Computed values

monoclinic Nb6Cr (space group C2/m), uniaxial strain ∥ [100]: +0.5% / r2SCAN / first-shell Nb bond distance (max.) 3.388 Å / avg. transverse strain εT -0.234 %